Simulation summary

Crystal  Space group  Functional  Remark  E_mix (ref. RbNbCl6 and RbNbI6, both R-3) [meV/atom]
RbNbI4Cl2  P-1, triclinic  PBEsol  doubtful: the cell and its end members may not have kept one structure  3.295
RbNbI5Cl  P1, triclinic  HSE06  doubtful: it includes the strain energy of another functional's geometry  6.007